Formula, Symmetry, System, Theory, Remark, Result
cubic SrTiO₃, -, nickel at an interstitial site (Niᵢ), HSE06, a lower state may be missing; this method missed its lab check on levels, ZPL energy for hole capture by the +1 charge state 2.67 eV; relaxation energy for hole capture in charge state +1 1.50 eV; average vibrational quantum for hole capture by a center of charge +1 64 meV; lower limit of the Huang-Rhys parameter for hole capture at q = +1 23.5; classical hole capture barrier (q = +1) 0.23 eV; peak photon energy emitted if hole capture by the +1 charge state is radiative 1.17 eV
sinoite (Si₂ON₂), -, platinum substitutional on silicon (Pt_{Si}), DD-RSH-CAM, -, zero-phonon line (ZPL) for electron capture at q = 0 4.91 eV; reorganisation energy λ for electron capture by a centre of charge 0 0.87 eV; average phonon energy ⟨ħω⟩ for electron trapping at a defect of charge 0 109 meV; lower bound on the electron–phonon coupling strength (Huang–Rhys S) for electron capture at defect charge 0 8.0; classical activation energy for non-radiative electron capture by a centre of charge 0 4.66 eV; peak emission energy E_em for electron capture at charge 0 (if radiative) 4.04 eV
α-Si₃N₄, -, zinc at an interstitial site (Znᵢ), r2SCAN with HSE06 band edges, a lower state may be missing, zero-phonon line (ZPL) for electron capture at q = +2 3.39 eV; reorganisation energy λ for electron capture by a centre of charge +2 1.05 eV; average phonon energy ⟨ħω⟩ for electron trapping at a defect of charge +2 64 meV; lower bound on the electron–phonon coupling strength (Huang–Rhys S) for electron capture at defect charge +2 16.6; classical activation energy for non-radiative electron capture by a centre of charge +2 1.29 eV; full width at half maximum of the emission band at 300 K for electron capture at charge +2 0.66 eV
ordered Sc₀.₁₂₅Al₀.₈₇₅N, "Cm, monoclinic", "ruthenium substitutional on scandium (Ru_{Sc}), alloy with an ordered atomic arrangement", HSE06, -, ZPL energy for hole capture by the 0 charge state 3.09 eV; relaxation energy for hole capture in charge state 0 0.74 eV; average vibrational quantum for hole capture by a center of charge 0 83 meV; lower limit of the Huang-Rhys parameter for hole capture at q = 0 8.9; classical hole capture barrier (q = 0) 1.88 eV; peak photon energy emitted if hole capture by the 0 charge state is radiative 2.35 eV
cassiterite (SnO₂), -, ruthenium at an interstitial site (Ruᵢ), DD-RSH-CAM, a lower state may be missing; this method missed its lab check on levels, zero-phonon line (ZPL) for electron capture at q = +4 2.53 eV; reorganisation energy λ for electron capture by a centre of charge +4 0.86 eV; average phonon energy ⟨ħω⟩ for electron trapping at a defect of charge +4 70 meV; lower bound on the electron–phonon coupling strength (Huang–Rhys S) for electron capture at defect charge +4 12.4; classical activation energy for non-radiative electron capture by a centre of charge +4 0.81 eV; peak emission energy E_em for electron capture at charge +4 (if radiative) 1.67 eV
InAl7N8, Cm, "Mg on In's site, an ordered alloy", r2SCAN with HSE06 band edges + a polaron self-interaction correction, this method missed its lab check on levels, zero-phonon line (ZPL) for electron capture at q = 0 3.52 eV; reorganisation energy λ for electron capture by a centre of charge 0 0.65 eV; average phonon energy ⟨ħω⟩ for electron trapping at a defect of charge 0 74 meV; lower bound on the electron–phonon coupling strength (Huang–Rhys S) for electron capture at defect charge 0 8.9; classical activation energy for non-radiative electron capture by a centre of charge 0 3.13 eV; full width at half maximum of the emission band at 300 K for electron capture at charge 0 0.55 eV
ZnTe, "F4̄3m, cubic", magnesium at an interstitial site (Mgᵢ), r2SCAN+rVV10 with HSE06 band edges, a lower state may be missing; the guest may have taken a host atom's site, zero-phonon line (ZPL) for electron capture at q = +1 1.20 eV; reorganisation energy λ for electron capture by a centre of charge +1 0.19 eV; average phonon energy ⟨ħω⟩ for electron trapping at a defect of charge +1 19 meV; lower bound on the electron–phonon coupling strength (Huang–Rhys S) for electron capture at defect charge +1 9.8; classical activation energy for non-radiative electron capture by a centre of charge +1 1.34 eV; full width at half maximum of the emission band at 300 K for electron capture at charge +1 0.24 eV
ordered Hf₀.₅Zr₀.₅O₂, "P1̄, triclinic", "lanthanum substitutional on zirconium (La_{Zr}), alloy with an ordered atomic arrangement", r2SCAN with HSE06 band edges + a polaron self-interaction correction, a charge may not be stable; this method missed its lab check on levels, zero-phonon line (ZPL) for electron capture at q = 0 4.37 eV; reorganisation energy λ for electron capture by a centre of charge 0 1.23 eV; average phonon energy ⟨ħω⟩ for electron trapping at a defect of charge 0 67 meV; lower bound on the electron–phonon coupling strength (Huang–Rhys S) for electron capture at defect charge 0 18.3; classical activation energy for non-radiative electron capture by a centre of charge 0 2.01 eV; full width at half maximum of the emission band at 300 K for electron capture at charge 0 0.73 eV
α-Ga₂O₃, -, copper substitutional on gallium (Cu_{Ga}), HSE06, this method missed its lab check on levels, zero-phonon line (ZPL) for electron capture at q = 0 2.48 eV; reorganisation energy λ for electron capture by a centre of charge 0 1.02 eV; average phonon energy ⟨ħω⟩ for electron trapping at a defect of charge 0 69 meV; lower bound on the electron–phonon coupling strength (Huang–Rhys S) for electron capture at defect charge 0 14.8; classical activation energy for non-radiative electron capture by a centre of charge 0 0.52 eV; peak emission energy E_em for electron capture at charge 0 (if radiative) 1.46 eV
rutile TiO₂, -, iridium substitutional on titanium (Ir_{Ti}), r2SCAN with HSE06 band edges, -, ZPL energy for hole capture by the -1 charge state 1.83 eV; relaxation energy for hole capture in charge state -1 0.54 eV; average vibrational quantum for hole capture by a center of charge -1 85 meV; lower limit of the Huang-Rhys parameter for hole capture at q = -1 6.3; classical hole capture barrier (q = -1) 0.77 eV; full width at half maximum of the emission band at 300 K for hole capture at charge -1 0.52 eV
4H-SiC, -, "iodine substitutional on carbon (I_{C}), Wyckoff 2b site, 4-fold coordinated by Si, mean neighbour distance 1.88 Å", DD-RSH-CAM, -, ZPL energy for hole capture by the +2 charge state 1.86 eV; relaxation energy for hole capture in charge state +2 0.40 eV; average vibrational quantum for hole capture by a center of charge +2 73 meV; lower limit of the Huang-Rhys parameter for hole capture at q = +2 5.5; classical hole capture barrier (q = +2) 1.32 eV; peak photon energy emitted if hole capture by the +2 charge state is radiative 1.46 eV
zinc-blende AlAs, -, carbon substitutional on aluminum (C_{Al}), DD-RSH-CAM, this method missed its lab check on levels, ZPL energy for hole capture by the 0 charge state 1.37 eV; relaxation energy for hole capture in charge state 0 0.22 eV; average vibrational quantum for hole capture by a center of charge 0 38 meV; lower limit of the Huang-Rhys parameter for hole capture at q = 0 5.8; classical hole capture barrier (q = 0) 1.52 eV; peak photon energy emitted if hole capture by the 0 charge state is radiative 1.15 eV